Calculated properties

PtNi<sub>3</sub>Sc<sub>4</sub>Se<sub>14</sub> (R-3m) / r2SCAN meta-GGA / ΔE<sub>mix</sub> vs. Fd-3m Sc<sub>2</sub>Ni<sub>2</sub>Se<sub>7</sub> and Fd-3m Sc<sub>2</sub>Pt<sub>2</sub>Se<sub>7</sub>: 3.935 meV/atom